Mo$_2$CrPtN (space group P4/mmm, #123), neutral Mo-on-Pt antisite ($\mathrm{Mo_{Pt}}$), relative to the pure elements, supercell of 30 atoms by DFT (r2SCAN) (remark: doubtful) → ΔE$_f$ 0.90 eV
In$_2$Ga$_2$AlN$_5$ (space group Cm, #8), neutral O interstitial ($\mathrm{O_{i}}$), relative to the pure elements, supercell of 30 atoms by vdW-DF-cx (remark: doubtful: it includes the strain energy of another functional's geometry) → ΔE$_f$ 0.63 eV
SrZnSi (space group P63/mmc), neutral Sr vacancy, 24-atom cell, from the pure elements by AM05 (remark: doubtful: it includes the strain energy of another functional's geometry) → ΔE$_f$ 3.43 eV
HfFe$_4$Pd (space group F-43m, #216), neutral vacancy on the Fe sublattice ($\mathrm{V_{Fe}}$), relative to the pure elements, supercell of 24 atoms by r²SCAN+rVV10 → ΔE$_f$ 1.80 eV
Y6CoI10 (space group P-1), neutral Li interstitial, 34-atom cell, from the pure elements by r²SCAN+rVV10 (remark: doubtful: it includes the strain energy of another functional's geometry) → ΔE$_f$ -0.79 eV
La2PtAuZn4 (space group Amm2), neutral Au vacancy, 32-atom cell, from the pure elements by TM (remark: doubtful: it includes the strain energy of another functional's geometry) → ΔE$_f$ 1.74 eV
In8PAs7 (space group Pm), neutral P-on-As antisite (site 2 of 7), 32-atom cell, from the pure elements by hybrid DFT (HSE06) (remark: doubtful: it includes the strain energy of another functional's geometry) → ΔE$_f$ 0.13 eV
Cd$_5$ZnSTe$_5$ (space group P3m1, #156), neutral vacancy on the Cd sublattice ($\mathrm{V_{Cd}}$) (site 4 of 5), relative to the pure elements, supercell of 36 atoms by DFT (r2SCAN) → ΔE$_f$ 3.25 eV
CaPd4Al6 (space group P-6m2), neutral Pd interstitial, 33-atom cell, from the pure elements by hybrid DFT (HSE06) (remark: doubtful: it includes the strain energy of another functional's geometry) → ΔE$_f$ 0.10 eV
Ba$_2$Au$_3$Cu (space group Fmmm, #69), neutral vacancy on the Au sublattice ($\mathrm{V_{Au}}$) (site 2 of 2), relative to the pure elements, supercell of 36 atoms by MACE-MPA-0 (machine-learned potential) → ΔE$_f$ 1.22 eV
Ga$_6$PAs$_5$ (space group P31m, #157), neutral vacancy on the As sublattice ($\mathrm{V_{As}}$) (site 1 of 2), relative to the pure elements, supercell of 36 atoms by r²SCAN+D3(BJ) (remark: doubtful) → ΔE$_f$ 3.53 eV
CdHgTe$_2$ (space group Pm, #6), neutral vacancy on the Hg sublattice ($\mathrm{V_{Hg}}$) (site 2 of 3), relative to the pure elements, supercell of 24 atoms by PET-OMAD-S (machine-learned potential) → ΔE$_f$ 1.69 eV
ScGaAl6N8 (space group Pm), neutral Al vacancy (site 5 of 6), 32-atom cell, from the pure elements by hybrid DFT (HSE06) → ΔE$_f$ 9.57 eV
ZrCu$_6$Ga$_6$ (space group C2/m, #12), neutral vacancy on the Ga sublattice ($\mathrm{V_{Ga}}$) (site 1 of 3), relative to the pure elements, supercell of 26 atoms by hybrid DFT (HSE06) (remark: doubtful: it includes the strain energy of another functional's geometry) → ΔE$_f$ 1.89 eV
Sc$_2$HfIn$_3$ (space group P4/mmm, #123), neutral vacancy on the Sc sublattice ($\mathrm{V_{Sc}}$), relative to the pure elements, supercell of 24 atoms by SevenNet-l3i5 (machine-learned potential) → ΔE$_f$ 1.39 eV
rock-salt LaSb, neutral H interstitial ($\mathrm{H_{i}}$), Sb-rich environment, 32 atoms per supercell by optB88-vdW (remark: doubtful: it includes the strain energy of another functional's geometry) → ΔE$_f$ 0.60 eV
CuK<sub>4</sub>RbSb<sub>2</sub> (space group R-3m), neutral interstitial O atom, 32-atom cell, from the pure elements by MACE-MPA-0 (machine-learned potential) → ΔE$_f$ -2.65 eV
LaPtAs (space group P6$_3$/mmc, #194), neutral vacancy on the La sublattice ($\mathrm{V_{La}}$), relative to the pure elements, supercell of 24 atoms by DFT-PBEsol → ΔE$_f$ 4.86 eV
YAg$_7$Al$_5$ (space group C2, #5), neutral Ag-on-Al antisite ($\mathrm{Ag_{Al}}$) (site 3 of 3), relative to the pure elements, supercell of 26 atoms by TM (remark: doubtful: it includes the strain energy of another functional's geometry) → ΔE$_f$ 0.30 eV
Ti3Ir2NiAl3 (space group P-62m), neutral Ti vacancy, 27-atom cell, from the pure elements by DFT-PBEsol → ΔE$_f$ 3.38 eV
W$_2$Ir$_9$Pt (space group P4/mmm, #123), neutral vacancy on the Ir sublattice ($\mathrm{V_{Ir}}$) (site 1 of 4), relative to the pure elements, supercell of 48 atoms by DFT-PBEsol → ΔE$_f$ 2.16 eV
MgZnIn$_4$O$_8$ (space group R3m, #160), neutral vacancy on the O sublattice ($\mathrm{V_{O}}$) (next to 3 In and 1 Zn), relative to the pure elements, supercell of 28 atoms by DFT (r2SCAN) → ΔE$_f$ 4.48 eV
TcSi (space group P213), neutral Si-on-Tc antisite, 32-atom cell, Tc-rich by AM05 (remark: doubtful: it includes the strain energy of another functional's geometry) → ΔE$_f$ 2.61 eV
Y$_3$GaN (space group Pm-3m, #221), neutral vacancy on the Y sublattice ($\mathrm{V_{Y}}$), relative to the pure elements, supercell of 40 atoms by DFT-PBEsol → ΔE$_f$ 2.11 eV
MgPtPdAg (space group Pmmm, #47), neutral Pt-on-Ag antisite ($\mathrm{Pt_{Ag}}$), relative to the pure elements, supercell of 32 atoms by DFT (r2SCAN) → ΔE$_f$ -0.27 eV
AgNiSO$_4$F (space group P-1, #2), neutral vacancy on the F sublattice ($\mathrm{V_{F}}$), relative to the pure elements, supercell of 32 atoms by hybrid DFT (HSE06) (remark: doubtful) → ΔE$_f$ 4.99 eV
BaSr$_4$Ca$_4$ (space group I4/mmm, #139), neutral Ba-on-Sr antisite ($\mathrm{Ba_{Sr}}$), relative to the pure elements, supercell of 27 atoms by DFT (r2SCAN) → ΔE$_f$ 0.06 eV
PbCdS$_2$ (space group P1, #1), neutral vacancy on the Pb sublattice ($\mathrm{V_{Pb}}$) (site 3 of 3), relative to the pure elements, supercell of 24 atoms by hybrid DFT (HSE06) (remark: doubtful: it includes the strain energy of another functional's geometry) → ΔE$_f$ 2.65 eV
MgCO3 (space group P321), neutral C interstitial, 45-atom cell, from the pure elements by hybrid DFT (HSE06) (remark: doubtful: it includes the strain energy of another functional's geometry) → ΔE$_f$ 5.28 eV
MoN (space group Pm-3m, #221), neutral C interstitial ($\mathrm{C_{i}}$), Mo-rich environment, 24 atoms per supercell by MACE-MPA-0 (machine-learned potential) → ΔE$_f$ -0.05 eV
Li$_5$CrCl$_8$ (space group Cmmm, #65), neutral Cr-on-Li antisite ($\mathrm{Cr_{Li}}$) (site 2 of 2), relative to the pure elements, supercell of 28 atoms by DFT (LDA) → ΔE$_f$ 3.82 eV
CuZnRhO4 (space group Imma), neutral Zn-on-Rh antisite, 28-atom cell, from the pure elements by DFT-PBEsol (remark: doubtful: two programs disagree under PBEsol) → ΔE$_f$ -0.16 eV